We ran LAK with a full core hole on r2SCAN geometries on an O atom (neighbours Ga at 1.89 Å (which has 4 O), Zn at 2.00 Å (4 O), Zn at 2.04 Å (3 O), Zn at 2.11 Å (5 O); 2.8 Å from the defect) at an O vacancy (charge +2; the missing O was bonded to 1 Ga and 3 Zn; nearest metals Zn at 2.1 Å, Zn at 2.3 Å, Zn at 2.5 Å, Ga at 3.1 Å and Zn at 3.3 Å) in amorphous Ga-Zn-O with Ga:Zn = 1:2 (broadening = 1 eV, energy calibrated to expt. ZnO peak) (remark: such values missed their lab check; a learned potential made the glass; includes a lasting rearrangement of the glass) and found that its O K-edge absorption threshold (taken at a cross-section of 0.25 Mb) is 531.86 eV, its absorption-weighted mean photon energy ⟨E⟩ at the O K edge from 528 to 548 eV is 538.48 eV, its E_peak (O K-edge XAS, peak 1 of 3) is 533.5 eV, its energy of the 2nd of 3 maxima in the oxygen K-edge X-ray absorption spectrum is 535.8 eV and its photon energy at the 3rd of 3 O K-edge absorption maxima is 542.1 eV. We ran LAK with a full core hole on r2SCAN geometries on an O atom (neighbours Ga at 1.99 Å (which has 5 O), Ga at 2.00 Å (5 O), In at 2.22 Å (5 O), In at 2.27 Å (6 O)) in reduced-density amorphous InGaZnO4 (ρ = 4.75 g cm⁻³) (defect-free quenched configuration #5, spectral broadening 1 eV, measured ZnO peak used as the energy calibration standard) (remark: such values missed their lab check; a learned potential made the glass) and found that its O K-edge absorption threshold (taken at a cross-section of 0.25 Mb) is 531.79 eV, its absorption-weighted mean photon energy ⟨E⟩ at the O K edge from 528 to 548 eV is 538.60 eV, its E_peak (O K-edge XAS, peak 1 of 3) is 534.7 eV, its energy of the 2nd of 3 maxima in the oxygen K-edge X-ray absorption spectrum is 537.9 eV and its photon energy at the 3rd of 3 O K-edge absorption maxima is 539.8 eV. When an O atom (of a hydroxyl; neighbours Zn at 1.98 Å (which has 4 O), Zn at 2.05 Å (4 O), Zn at 2.08 Å (4 O); H at 0.997 Å; 1.0 Å from the defect) at interstitial H (charge +1; as a hydroxyl; nearest metals Zn at 2.4 Å, Zn at 2.4 Å, Zn at 2.5 Å, Ga at 2.6 Å and Zn at 2.6 Å) in a-InGaZnO (In:Ga:Zn = 1:3:6) (broadening = 1 eV, energy calibrated to expt. ZnO peak) is calculated with r2SCAN with half a core hole (remark: such values missed their lab check; a learned potential made the glass), the O K-edge absorption threshold (taken at a cross-section of 0.25 Mb) is 533.86 eV, the absorption-weighted mean photon energy ⟨E⟩ at the O K edge from 528 to 548 eV is 540.49 eV, the E_peak (O K-edge XAS, peak 1 of 4) is 536.0 eV, the energy of the 2nd of 4 maxima in the oxygen K-edge X-ray absorption spectrum is 538.6 eV, the photon energy at the 3rd of 4 O K-edge absorption maxima is 541.2 eV and the 4th peak energy in O K-XANES (of 4 peaks) is 546.4 eV. When an O atom (neighbours Zn at 1.90 Å (which has 5 O), In at 2.13 Å (5 O), In at 2.14 Å (6 O)) in a-InGaZnO (In:Ga:Zn = 10:1:1) (defect-free quenched configuration #5, spectral broadening 1 eV, measured ZnO peak used as the energy calibration standard) is calculated with r2SCAN with half a core hole (remark: such values missed their lab check; a learned potential made the glass), the O K-edge absorption threshold (taken at a cross-section of 0.25 Mb) is 530.65 eV, the absorption-weighted mean photon energy ⟨E⟩ at the O K edge from 528 to 548 eV is 538.40 eV, the E_peak (O K-edge XAS, peak 1 of 4) is 533.3 eV, the energy of the 2nd of 4 maxima in the oxygen K-edge X-ray absorption spectrum is 536.1 eV, the photon energy at the 3rd of 4 O K-edge absorption maxima is 538.5 eV and the 4th peak energy in O K-XANES (of 4 peaks) is 545.3 eV. When an O atom (neighbours Ga at 1.82 Å (which has 4 O), Zn at 1.94 Å (4 O), In at 2.08 Å (5 O)) in amorphous In-Ga-Zn oxide (In:Ga:Zn = 2:3:1) (defect-free, quenched sample 8, 1 eV broadening, energy scale calibrated to ZnO's measured peak) is calculated with LAK with a full core hole on r2SCAN geometries (remark: such values missed their lab check; a learned potential made the glass), the O K-edge absorption threshold (taken at a cross-section of 0.25 Mb) is 531.80 eV, the absorption-weighted mean photon energy ⟨E⟩ at the O K edge from 528 to 548 eV is 538.73 eV, the E_peak (O K-edge XAS, peak 1 of 4) is 533.7 eV, the energy of the 2nd of 4 maxima in the oxygen K-edge X-ray absorption spectrum is 535.4 eV, the photon energy at the 3rd of 4 O K-edge absorption maxima is 538.7 eV and the 4th peak energy in O K-XANES (of 4 peaks) is 545.2 eV. We ran LAK with a full core hole on r2SCAN geometries on an O atom (of a hydroxyl; neighbours Ga at 1.88 Å (which has 4 O), Ga at 1.94 Å (5 O); H at 0.976 Å; 0.98 Å from the defect) at interstitial H (charge +1; as a hydroxyl; nearest metals Ga at 2.4 Å, Ga at 2.5 Å, Ga at 3.0 Å, Ga at 3.1 Å and Ga at 3.2 Å) in Ga2O3 in the amorphous state (broadening = 1 eV, energy calibrated to expt. ZnO peak) (remark: such values missed their lab check; a learned potential made the glass) and found that its O K-edge absorption threshold (taken at a cross-section of 0.25 Mb) is 534.48 eV, its absorption-weighted mean photon energy ⟨E⟩ at the O K edge from 528 to 548 eV is 539.52 eV, its E_peak (O K-edge XAS, peak 1 of 2) is 537.3 eV and its energy of the 2nd of 2 maxima in the oxygen K-edge X-ray absorption spectrum is 540.8 eV. When an O atom (neighbours In at 2.06 Å (which has 5 O), In at 2.10 Å (6 O), In at 2.15 Å (6 O), In at 2.23 Å (5 O)) in a-InGaZnO (In:Ga:Zn = 4:1:1) (defect-free quenched configuration #6, spectral broadening 1 eV, measured ZnO peak used as the energy calibration standard) is calculated with LAK with a full core hole on r2SCAN geometries (remark: such values missed their lab check; a learned potential made the glass), the O K-edge absorption threshold (taken at a cross-section of 0.25 Mb) is 532.08 eV, the absorption-weighted mean photon energy ⟨E⟩ at the O K edge from 528 to 548 eV is 538.44 eV, the E_peak (O K-edge XAS, peak 1 of 3) is 534.4 eV, the energy of the 2nd of 3 maxima in the oxygen K-edge X-ray absorption spectrum is 539.2 eV and the photon energy at the 3rd of 3 O K-edge absorption maxima is 546.6 eV. We ran r2SCAN with half a core hole on an O atom (neighbours Ga at 1.81 Å (which has 4 O), Ga at 1.87 Å (4 O), Ga at 1.92 Å (5 O)) in amorphous Ga-Zn-O with Ga:Zn = 2:1 (defect-free quenched configuration #7, spectral broadening 1 eV, measured ZnO peak used as the energy calibration standard) (remark: such values missed their lab check; a learned potential made the glass) and found that its O K-edge absorption threshold (taken at a cross-section of 0.25 Mb) is 532.79 eV, its absorption-weighted mean photon energy ⟨E⟩ at the O K edge from 528 to 548 eV is 539.73 eV, its E_peak (O K-edge XAS, peak 1 of 4) is 535.9 eV, its energy of the 2nd of 4 maxima in the oxygen K-edge X-ray absorption spectrum is 538.3 eV, its photon energy at the 3rd of 4 O K-edge absorption maxima is 540.5 eV and its 4th peak energy in O K-XANES (of 4 peaks) is 542.6 eV. We ran r2SCAN with half a core hole on an O atom (neighbours Zn at 1.90 Å (which has 4 O), Zn at 1.91 Å (4 O), Zn at 1.92 Å (4 O); 2.16 Å from the defect) at an O vacancy (charge 0; the missing O was bonded to 2 In and 2 Zn; nearest metals Zn at 2.1 Å, Zn at 2.2 Å, In at 2.3 Å, In at 2.6 Å and Zn at 3.3 Å) in amorphous In-Zn-O with In:Zn = 1:2 (broadening = 1 eV, energy calibrated to expt. ZnO peak) (remark: such values missed their lab check; a learned potential made the glass) and found that its O K-edge absorption threshold (taken at a cross-section of 0.25 Mb) is 531.02 eV, its absorption-weighted mean photon energy ⟨E⟩ at the O K edge from 528 to 548 eV is 538.76 eV, its E_peak (O K-edge XAS, peak 1 of 2) is 535.9 eV and its energy of the 2nd of 2 maxima in the oxygen K-edge X-ray absorption spectrum is 542.1 eV. We ran r2SCAN with half a core hole on an O atom (of a hydroxyl; neighbours Ga at 1.98 Å (which has 5 O), In at 2.32 Å (5 O), In at 2.34 Å (5 O); H at 0.986 Å; 0.99 Å from the defect) at interstitial H (charge +1; as a hydroxyl; nearest metals Ga at 2.4 Å, In at 2.7 Å, In at 2.8 Å, Ga at 2.9 Å and Zn at 3.0 Å) in amorphous In-Ga-Zn oxide (In:Ga:Zn = 2:1:1) (1 eV broadening, energy scale calibrated to ZnO's measured peak) (remark: such values missed their lab check; a learned potential made the glass) and found that its O K-edge absorption threshold (taken at a cross-section of 0.25 Mb) is 533.46 eV, its absorption-weighted mean photon energy ⟨E⟩ at the O K edge from 528 to 548 eV is 540.23 eV, its E_peak (O K-edge XAS, peak 1 of 4) is 534.6 eV, its energy of the 2nd of 4 maxima in the oxygen K-edge X-ray absorption spectrum is 537.6 eV, its photon energy at the 3rd of 4 O K-edge absorption maxima is 540.4 eV and its 4th peak energy in O K-XANES (of 4 peaks) is 546.2 eV. When an O atom (neighbours Ga at 1.85 Å (which has 4 O), Ga at 1.87 Å (4 O), In at 2.19 Å (6 O)) in amorphous In-Ga-O with In:Ga = 1:5 (defect-free quenched configuration #5, spectral broadening 1 eV, measured ZnO peak used as the energy calibration standard) is calculated with r2SCAN with half a core hole (remark: such values missed their lab check; a learned potential made the glass), the O K-edge absorption threshold (taken at a cross-section of 0.25 Mb) is 532.71 eV, the absorption-weighted mean photon energy ⟨E⟩ at the O K edge from 528 to 548 eV is 538.77 eV, the E_peak (O K-edge XAS, peak 1 of 4) is 534.9 eV, the energy of the 2nd of 4 maxima in the oxygen K-edge X-ray absorption spectrum is 537.6 eV, the photon energy at the 3rd of 4 O K-edge absorption maxima is 539.3 eV and the 4th peak energy in O K-XANES (of 4 peaks) is 544.1 eV. When an O atom (neighbours In at 2.06 Å (which has 4 O), In at 2.13 Å (6 O), In at 2.13 Å (6 O), In at 2.46 Å (6 O)) in amorphous In-Zn-O with In:Zn = 5:1 (defect-free quenched configuration #5, spectral broadening 1 eV, measured ZnO peak used as the energy calibration standard) is calculated with LAK with a full core hole on r2SCAN geometries (remark: such values missed their lab check; a learned potential made the glass), the O K-edge absorption threshold (taken at a cross-section of 0.25 Mb) is 531.11 eV, the absorption-weighted mean photon energy ⟨E⟩ at the O K edge from 528 to 548 eV is 538.46 eV, the E_peak (O K-edge XAS, peak 1 of 2) is 534.2 eV and the energy of the 2nd of 2 maxima in the oxygen K-edge X-ray absorption spectrum is 539.5 eV. When an O atom (neighbours Zn at 1.93 Å (which has 4 O), Zn at 1.95 Å (5 O), In at 2.05 Å (5 O)) in a-InGaZnO (In:Ga:Zn = 2:1:3) (defect-free quenched configuration #4, spectral broadening 1 eV, measured ZnO peak used as the energy calibration standard) is calculated with r2SCAN with half a core hole (remark: such values missed their lab check; a learned potential made the glass), the O K-edge absorption threshold (taken at a cross-section of 0.25 Mb) is 531.29 eV, the absorption-weighted mean photon energy ⟨E⟩ at the O K edge from 528 to 548 eV is 538.40 eV, the E_peak (O K-edge XAS, peak 1 of 3) is 534.6 eV, the energy of the 2nd of 3 maxima in the oxygen K-edge X-ray absorption spectrum is 536.8 eV and the photon energy at the 3rd of 3 O K-edge absorption maxima is 539.7 eV. When an O atom (neighbours Zn at 1.98 Å (which has 4 O), Zn at 1.99 Å (4 O), Zn at 2.04 Å (4 O), In at 2.24 Å (5 O)) in amorphous In-Zn-O with In:Zn = 1:1 (defect-free quenched configuration #7, spectral broadening 1 eV, measured ZnO peak used as the energy calibration standard) is calculated with r2SCAN with half a core hole (remark: such values missed their lab check; a learned potential made the glass), the O K-edge absorption threshold (taken at a cross-section of 0.25 Mb) is 531.77 eV, the absorption-weighted mean photon energy ⟨E⟩ at the O K edge from 528 to 548 eV is 538.66 eV, the E_peak (O K-edge XAS, peak 1 of 3) is 533.9 eV, the energy of the 2nd of 3 maxima in the oxygen K-edge X-ray absorption spectrum is 537.1 eV and the photon energy at the 3rd of 3 O K-edge absorption maxima is 544.4 eV. When an O atom (of a hydroxyl; neighbours In at 2.32 Å (which has 6 O), In at 2.34 Å (5 O), In at 2.35 Å (6 O); H at 0.989 Å; 0.99 Å from the defect) at interstitial H (charge +1; as a hydroxyl; nearest metals In at 2.7 Å, Zn at 2.9 Å, In at 3.0 Å, Zn at 3.0 Å and In at 3.0 Å) in amorphous In-Ga-Zn oxide (In:Ga:Zn = 2:2:1) (1 eV broadening, energy scale calibrated to ZnO's measured peak) is calculated with LAK with a full core hole on r2SCAN geometries (remark: such values missed their lab check; a learned potential made the glass; includes a lasting rearrangement of the glass), the O K-edge absorption threshold (taken at a cross-section of 0.25 Mb) is 532.73 eV, the absorption-weighted mean photon energy ⟨E⟩ at the O K edge from 528 to 548 eV is 539.36 eV, the E_peak (O K-edge XAS, peak 1 of 3) is 533.8 eV, the energy of the 2nd of 3 maxima in the oxygen K-edge X-ray absorption spectrum is 537.6 eV and the photon energy at the 3rd of 3 O K-edge absorption maxima is 546.2 eV. When an O atom (neighbours Ga at 1.85 Å (which has 5 O), Ga at 2.05 Å (5 O), In at 2.18 Å (6 O), In at 2.29 Å (7 O)) in amorphous In-Ga oxide (In:Ga = 2:1) (defect-free, quenched sample 4, 1 eV broadening, energy scale calibrated to ZnO's measured peak) is calculated with LAK with a full core hole on r2SCAN geometries (remark: such values missed their lab check; a learned potential made the glass), the O K-edge absorption threshold (taken at a cross-section of 0.25 Mb) is 532.23 eV, the absorption-weighted mean photon energy ⟨E⟩ at the O K edge from 528 to 548 eV is 538.49 eV, the E_peak (O K-edge XAS, peak 1 of 2) is 533.9 eV and the energy of the 2nd of 2 maxima in the oxygen K-edge X-ray absorption spectrum is 538.1 eV. When an O atom (neighbours Zn at 2.05 Å (which has 4 O), Zn at 2.08 Å (4 O), In at 2.10 Å (5 O), In at 2.16 Å (4 O); 2.46 Å from the defect) at an O vacancy (charge +2; the missing O was bonded to 3 In and 1 Zn; nearest metals In at 2.5 Å, In at 2.6 Å, Zn at 2.7 Å, In at 2.9 Å and In at 3.4 Å) in a-InGaZnO (In:Ga:Zn = 3:1:1) (broadening = 1 eV, energy calibrated to expt. ZnO peak) is calculated with r2SCAN with a full core hole (remark: such values missed their lab check; a learned potential made the glass), the O K-edge absorption threshold (taken at a cross-section of 0.25 Mb) is 531.74 eV, the absorption-weighted mean photon energy ⟨E⟩ at the O K edge from 528 to 548 eV is 538.52 eV, the E_peak (O K-edge XAS, peak 1 of 3) is 533.8 eV, the energy of the 2nd of 3 maxima in the oxygen K-edge X-ray absorption spectrum is 538.3 eV and the photon energy at the 3rd of 3 O K-edge absorption maxima is 545.9 eV. When an O atom (neighbours Ga at 1.91 Å (which has 5 O), In at 2.12 Å (6 O), In at 2.22 Å (6 O), In at 2.45 Å (6 O)) in a-InGaZnO (In:Ga:Zn = 3:2:1) (defect-free quenched configuration #7, spectral broadening 1 eV, measured ZnO peak used as the energy calibration standard) is calculated with LAK with a full core hole on r2SCAN geometries (remark: such values missed their lab check; a learned potential made the glass), the O K-edge absorption threshold (taken at a cross-section of 0.25 Mb) is 531.54 eV, the absorption-weighted mean photon energy ⟨E⟩ at the O K edge from 528 to 548 eV is 538.77 eV, the E_peak (O K-edge XAS, peak 1 of 3) is 533.1 eV, the energy of the 2nd of 3 maxima in the oxygen K-edge X-ray absorption spectrum is 535.5 eV and the photon energy at the 3rd of 3 O K-edge absorption maxima is 537.9 eV. We ran r2SCAN with half a core hole on an O atom (neighbours Zn at 1.95 Å (which has 4 O), In at 2.12 Å (6 O), In at 2.14 Å (5 O), In at 2.29 Å (6 O)) in amorphous In-Ga-Zn oxide (In:Ga:Zn = 1:1:2) (defect-free, quenched sample 7, 1 eV broadening, energy scale calibrated to ZnO's measured peak) (remark: such values missed their lab check; a learned potential made the glass) and found that its O K-edge absorption threshold (taken at a cross-section of 0.25 Mb) is 531.29 eV, its absorption-weighted mean photon energy ⟨E⟩ at the O K edge from 528 to 548 eV is 538.72 eV, its E_peak (O K-edge XAS, peak 1 of 4) is 533.0 eV, its energy of the 2nd of 4 maxima in the oxygen K-edge X-ray absorption spectrum is 537.2 eV, its photon energy at the 3rd of 4 O K-edge absorption maxima is 538.9 eV and its 4th peak energy in O K-XANES (of 4 peaks) is 540.4 eV. We ran r2SCAN with half a core hole on an O atom (neighbours Ga at 1.88 Å (which has 4 O), Ga at 1.88 Å (5 O), In at 2.20 Å (5 O); 2.26 Å from the defect) at an O vacancy (charge +2; the missing O was bonded to 2 In and 2 Ga; nearest metals In at 2.0 Å, Ga at 2.3 Å, Ga at 2.4 Å, In at 2.5 Å and In at 3.5 Å) in amorphous In-Ga oxide (In:Ga = 1:2) (1 eV broadening, energy scale calibrated to ZnO's measured peak) (remark: such values missed their lab check; a learned potential made the glass) and found that its O K-edge absorption threshold (taken at a cross-section of 0.25 Mb) is 532.00 eV, its absorption-weighted mean photon energy ⟨E⟩ at the O K edge from 528 to 548 eV is 539.25 eV, its E_peak (O K-edge XAS, peak 1 of 3) is 535.6 eV, its energy of the 2nd of 3 maxima in the oxygen K-edge X-ray absorption spectrum is 539.0 eV and its photon energy at the 3rd of 3 O K-edge absorption maxima is 544.8 eV. We ran r2SCAN with half a core hole on an O atom (neighbours Zn at 1.98 Å (which has 4 O), In at 2.10 Å (6 O), Zn at 2.11 Å (5 O), In at 2.15 Å (7 O)) in amorphous In-Zn-O with In:Zn = 2:1 (defect-free quenched configuration #4, spectral broadening 1 eV, measured ZnO peak used as the energy calibration standard) (remark: such values missed their lab check; a learned potential made the glass) and found that its O K-edge absorption threshold (taken at a cross-section of 0.25 Mb) is 531.60 eV, its absorption-weighted mean photon energy ⟨E⟩ at the O K edge from 528 to 548 eV is 538.98 eV, its E_peak (O K-edge XAS, peak 1 of 3) is 533.9 eV, its energy of the 2nd of 3 maxima in the oxygen K-edge X-ray absorption spectrum is 537.8 eV and its photon energy at the 3rd of 3 O K-edge absorption maxima is 543.4 eV. When an O atom (neighbours Zn at 1.87 Å (which has 4 O), Ga at 1.97 Å (5 O), In at 2.13 Å (6 O), In at 2.34 Å (7 O)) in amorphous In-Ga-Zn oxide (In:Ga:Zn = 3:1:2) (defect-free, quenched sample 6, 1 eV broadening, energy scale calibrated to ZnO's measured peak) is calculated with LAK with a full core hole on r2SCAN geometries (remark: such values missed their lab check; a learned potential made the glass), the O K-edge absorption threshold (taken at a cross-section of 0.25 Mb) is 532.15 eV, the absorption-weighted mean photon energy ⟨E⟩ at the O K edge from 528 to 548 eV is 539.01 eV, the E_peak (O K-edge XAS, peak 1 of 2) is 534.2 eV and the energy of the 2nd of 2 maxima in the oxygen K-edge X-ray absorption spectrum is 544.0 eV. We ran LAK with a full core hole on r2SCAN geometries on an O atom (neighbours Zn at 1.95 Å (which has 4 O), Zn at 2.02 Å (4 O), Zn at 2.02 Å (4 O), Zn at 2.07 Å (4 O)) in amorphous Ga-Zn-O with Ga:Zn = 1:5 (defect-free quenched configuration #1, spectral broadening 1 eV, measured ZnO peak used as the energy calibration standard) (remark: such values missed their lab check; a learned potential made the glass) and found that its O K-edge absorption threshold (taken at a cross-section of 0.25 Mb) is 532.10 eV, its absorption-weighted mean photon energy ⟨E⟩ at the O K edge from 528 to 548 eV is 538.44 eV, its E_peak (O K-edge XAS, peak 1 of 3) is 534.5 eV, its energy of the 2nd of 3 maxima in the oxygen K-edge X-ray absorption spectrum is 537.3 eV and its photon energy at the 3rd of 3 O K-edge absorption maxima is 543.9 eV. When the mean spectrum of 8 random O atoms in amorphous In-Ga oxide (In:Ga = 1:1) (defect-free, quenched sample 7, 1 eV broadening, energy scale calibrated to ZnO's measured peak) is calculated with LAK with a full core hole on r2SCAN geometries (remark: such values missed their lab check; a learned potential made the glass), the O K-edge absorption threshold (taken at a cross-section of 0.25 Mb) is 532.03 eV, the absorption-weighted mean photon energy ⟨E⟩ at the O K edge from 528 to 548 eV is 538.57 eV, the E_peak (O K-edge XAS, peak 1 of 2) is 533.7 eV and the energy of the 2nd of 2 maxima in the oxygen K-edge X-ray absorption spectrum is 538.5 eV. When the O atom (of those within 4 Å) whose 1s level changes most at an O vacancy (charge +2) in In2O3 in the amorphous state is calculated with r2SCAN with half a core hole (remark: such values missed their lab check; a learned potential made the glass; some sites aren't minima in HSE06; some sites include a lasting rearrangement of the glass), the mean O K-edge absorption onset over 29 sites (cross-section threshold 0.25 Mb, 1 eV broadening, calibrated to the measured ZnO peak) is 531.05 eV, the photon energy at which the O K-edge absorption cross-section rises to 0.25 Mb (lowest of 29 sites, 1 eV broadening, calibrated on the experimental ZnO peak) is 530.34 eV, the highest site-resolved O K-edge NEXAFS onset (29 sites, threshold of 0.25 Mb, spectra broadened by 1 eV and calibrated to the experimental peak of ZnO) is 531.99 eV, the 1σ dispersion in the onset position of the oxygen K absorption edge over 29 sites is 0.40 eV, the O K-edge XAS onset energy averaged over the 17 sites coordinated by 3 In (at a cross section of 0.25 Mb, broadened by 1 eV, aligned to the experimental ZnO peak) is 530.99 eV and the O K-edge XAS onset energy averaged over the 11 sites coordinated by 4 In (at a cross section of 0.25 Mb, broadened by 1 eV, aligned to the experimental ZnO peak) is 531.11 eV. When an O atom (neighbours Ga at 1.82 Å (which has 4 O), Zn at 2.00 Å (4 O), In at 2.12 Å (6 O)) in a-InGaZnO (In:Ga:Zn = 1:4:1) (defect-free quenched configuration #6, spectral broadening 1 eV, measured ZnO peak used as the energy calibration standard) is calculated with LAK with a full core hole on r2SCAN geometries (remark: such values missed their lab check; a learned potential made the glass), the O K-edge absorption threshold (taken at a cross-section of 0.25 Mb) is 531.50 eV, the absorption-weighted mean photon energy ⟨E⟩ at the O K edge from 528 to 548 eV is 538.52 eV, the E_peak (O K-edge XAS, peak 1 of 3) is 534.1 eV, the energy of the 2nd of 3 maxima in the oxygen K-edge X-ray absorption spectrum is 538.0 eV and the photon energy at the 3rd of 3 O K-edge absorption maxima is 545.3 eV. We ran LAK with a full core hole on r2SCAN geometries on an O atom (neighbours Ga at 1.84 Å (which has 4 O), Ga at 1.87 Å (4 O), Zn at 1.95 Å (4 O)) in amorphous Ga-Zn-O with Ga:Zn = 1:1 (defect-free quenched configuration #2, spectral broadening 1 eV, measured ZnO peak used as the energy calibration standard) (remark: such values missed their lab check; a learned potential made the glass) and found that its O K-edge absorption threshold (taken at a cross-section of 0.25 Mb) is 532.93 eV, its absorption-weighted mean photon energy ⟨E⟩ at the O K edge from 528 to 548 eV is 538.60 eV, its E_peak (O K-edge XAS, peak 1 of 2) is 534.5 eV and its energy of the 2nd of 2 maxima in the oxygen K-edge X-ray absorption spectrum is 536.9 eV. We ran r2SCAN with half a core hole on the O atom (of those within 4 Å) whose 1s level changes most at an O vacancy (charge +2) in a-InGaZnO (In:Ga:Zn = 2:1:2) (remark: such values missed their lab check; a learned potential made the glass; some sites include a lasting rearrangement of the glass) and found that its average O K-edge XAS onset for the 3 atoms with 2 In and 2 Zn nearest neighbors (σ_abs = 0.25 Mb, 1 eV broadening, calibrated against the measured peak of ZnO) is 531.22 eV, its average O K-edge XAS onset for the 3 atoms with 3 In and 1 Zn nearest neighbors (σ_abs = 0.25 Mb, 1 eV broadening, calibrated against the measured peak of ZnO) is 531.50 eV, its mean O K-edge absorption onset over the 4 sites bonded to 1 In, 1 Ga and 1 Zn (cross-section threshold 0.25 Mb, 1 eV broadening, calibrated to the measured ZnO peak) is 531.47 eV, its E_centroid (O K-edge XAS, 528–548 eV, 1 eV broadening, calibrated to expt. ZnO peak, avg. of 31 sites) is 538.62 eV, its center of gravity of the O K-edge absorption spectrum between 528 and 548 eV (broadened by 1 eV, calibrated against the measured peak of ZnO, lowest of 31 sites) is 538.17 eV and its O K-edge absorption centroid (528–548 eV, 1 eV broadening, calibrated to the measured ZnO peak, maximum over 31 sites) is 539.30 eV. When an O atom (of a hydroxyl; neighbours Ga at 2.06 Å (which has 6 O), Zn at 2.07 Å (4 O), Ga at 2.25 Å (5 O); H at 0.971 Å; 0.97 Å from the defect) at interstitial H (charge +1; as a hydroxyl; nearest metals Ga at 2.3 Å, Zn at 2.3 Å, Ga at 2.6 Å, Ga at 2.7 Å and Ga at 2.8 Å) in amorphous Ga-Zn-O with Ga:Zn = 5:1 (broadening = 1 eV, energy calibrated to expt. ZnO peak) is calculated with LAK with a full core hole on r2SCAN geometries (remark: such values missed their lab check; a learned potential made the glass; includes a lasting rearrangement of the glass), the O K-edge absorption threshold (taken at a cross-section of 0.25 Mb) is 533.43 eV, the absorption-weighted mean photon energy ⟨E⟩ at the O K edge from 528 to 548 eV is 539.28 eV, the E_peak (O K-edge XAS, peak 1 of 2) is 535.6 eV and the energy of the 2nd of 2 maxima in the oxygen K-edge X-ray absorption spectrum is 540.3 eV. When an O atom (neighbours Ga at 1.82 Å (which has 4 O), In at 2.23 Å (5 O), In at 2.24 Å (5 O)) in amorphous In-Ga oxide (In:Ga = 3:1) (defect-free, quenched sample 3, 1 eV broadening, energy scale calibrated to ZnO's measured peak) is calculated with r2SCAN with a full core hole (remark: such values missed their lab check; a learned potential made the glass), the O K-edge absorption threshold (taken at a cross-section of 0.25 Mb) is 531.57 eV, the absorption-weighted mean photon energy ⟨E⟩ at the O K edge from 528 to 548 eV is 538.06 eV, the E_peak (O K-edge XAS, peak 1 of 3) is 534.0 eV, the energy of the 2nd of 3 maxima in the oxygen K-edge X-ray absorption spectrum is 536.9 eV and the photon energy at the 3rd of 3 O K-edge absorption maxima is 542.4 eV.